NaCl-type OSr by G0W0 with the Bethe-Salpeter equation (from r²SCAN) (remark: estimated for the indirect exciton, with the direct one at 5.24 eV) -> calculated G0W0+BSE optical gap 5.11 eV; vs expt.: band gap 5.8 eV
benitoite-type CaKO₉P₃ by DFT (r2SCAN) -> magnetization M 0.00 Bohr magnetons per atom
Cd₂MgO₆ [C2/m, no. 12] by r²SCANh -> calculated energy gap 2.67 eV
PdZnZr [Pnma, no. 62] by DFT (r2SCAN) -> partial charge on palladium from Bader analysis -1.49 e
aragonite-type CO₃Sr by hybrid DFT (HSE06) -> E_f -2.37 eV/atom; vs expt.: formation enthalpy -1218.7 kJ/mol (strontianite, 298 K)
N₂Sr₃Te [P2₁/m, no. 11] by DFT (r2SCAN) -> magnetization M 0.00 Bohr magnetons per atom
NiCo2S4 [Fd-3m] by DFT (PBE) -> magnetization M 0.00 Bohr magnetons per atom
CsF₃Pt [Pm3̄m, no. 221] by DFT (r2SCAN) -> magnetization M 0.00 Bohr magnetons per atom
B₄ReYb [Cmmm, no. 65] by DFT (r2SCAN) -> E_f -0.59 eV/atom
InMnNi₆ [P6̄m2, no. 187] by DFT (r2SCAN) -> calculated energy gap 0.00 eV
Eu₂H₂S [P3̄m1, no. 164] by DFT (r2SCAN) -> density 5.93 g/cc, energy relative to the most stable decomposition products 20 meV atom⁻¹, cohesive energy per atom 3.77 eV/atom, DOS at E_F 0.54 per eV per atom
CuMnO₄Zn [Imma, no. 74] by DFT (r2SCAN) -> volume 10.2 Å3/atom
CuCrO2 [P63/mmc] by DFT (r2SCAN) -> E_AFM − E_FM at the same geometry -27.1 meV per magnetic atom, change in the magnetic energy difference (antiparallel minus parallel) per 1% volume increase 5.33 meV per magnetic atom, relative volume difference between parallel and antiparallel spin alignments (parallel minus antiparallel) 1.12 %, ratio of magnetic moment magnitudes, parallel to antiparallel spin order 1.02, magnitude of the shift in the ferromagnetic stabilization energy relative to antiparallel order for a 1% larger cell volume 5.33 meV per magnetic atom, magnitude of ΔV/V needed to equalise the energies of the two magnetic phases 3.2 %
BaF₆Fe [C2/m, no. 12] by r²SCAN+U -> energy cost of F₂ loss 0.75 eV per molecule, weight fraction released as F₂ in the first step 6.2 %
UO₂(OH)₂·H₂O [Pnc2, no. 30] by r²SCAN+rVV10 -> hole DOS mass 7.77 m_0, splitting between the top two valence bands at the VBM 0.09 eV, smallest separation ΔE_min to the next band for near-edge hole states 0.00 eV
Ba2LaCu2CdO7 [Pmmm] by PET-OMat, harmonic (on a structure that the potential relaxed and DFT didn't) -> wavenumber of the lowest-lying q = 0 optical phonon computed with an ML potential (negative for an unstable mode) -81 cm⁻¹, MLIP highest zone-center phonon frequency without the non-analytical correction 636 cm⁻¹, lowest phonon frequency at cell-doubling wavevectors from a machine-learning potential (negative if imaginary) -119 cm⁻¹, largest imaginary phonon frequency from a machine-learning potential (given as negative, 0 if none) -119 cm⁻¹, upper limit of the phonon spectrum predicted by an ML potential 643 cm⁻¹
Ga₆Lu₄Pt₇ [Im3̄m, no. 229] by DFT (r2SCAN) -> density 14.07 g/cc, energy relative to the most stable decomposition products -43 meV atom⁻¹, cohesive energy per atom 5.48 eV/atom, DOS at E_F 0.24 per eV per atom
Fe₂H₁₂Mg₅ [Cm, no. 8] by DFT (r2SCAN) -> density 2.61 g/cc, energy relative to the most stable decomposition products 65 meV atom⁻¹, cohesive energy per atom 2.65 eV/atom
B₄OsU [Pbam, no. 55] by DFT (r2SCAN) -> volume 10.3 Å3/atom
AgSb₃Zr₅ [P6₃/mcm, no. 193] by DFT (r2SCAN) -> volume 21.4 Å3/atom
CsNdO₃Zn [P6₃/mmc, no. 194] by DFT (r2SCAN) -> E_f -2.33 eV/atom
As₂Be₂CuK [R3̄m, no. 166] by HSE06+D3 -> calculated energy gap 1.24 eV
N₄PRe [I4̄, no. 82] by r²SCAN+rVV10 -> magnetization M 0.00 Bohr magnetons per atom
NiCrO4 [Cmcm] by hybrid DFT (HSE06) -> calculated minimum direct band gap 3.42 eV, density 4.13 g/cc
MnNb₂O₆ [P3̄1m, no. 162] by r²SCAN+U -> magnetization M 0.00 Bohr magnetons per atom
Cs₂F₆V [I4/mmm, no. 139] by r²SCAN+U (remark: the magnetic order is undecided) -> maximum local moment m_max 0.78 μB, net magnetization 0.06 T, energy of the lowest non-ferromagnetic order relative to the ferromagnetic state 0.0 meV per magnetic atom
Ag₂Rb₂S₄Si [Fddd, no. 70] by r²SCAN, on the structure from r²SCAN+rVV10, of the electrons alone -> n_r2SCAN 2.082, r2SCAN birefringence 0.190
Cl₃SV [P2/c, no. 13] by r²SCAN+U+rVV10 -> maximum local moment m_max 1.10 μB, net magnetization 0.00 T, energy of the lowest non-ferromagnetic order relative to the ferromagnetic state -45 meV per magnetic atom
LuO₆PbSrTa [R3, no. 146] by DFT (r2SCAN) -> volume 14.1 Å3/atom
MgNi₂Sn₄ [I4/mcm, no. 140] by r²SCAN+rVV10 -> magnetization M 0.00 Bohr magnetons per atom
Co₃Cs₄FeO₈ [Cm, no. 8] by r²SCAN+U -> E_f -1.49 eV/atom
Be₂PtTi [Fm3̄m, no. 225] by DFT (r2SCAN) -> density 9.34 g/cc, cohesive energy per atom 5.11 eV/atom, DOS at E_F 0.53 per eV per atom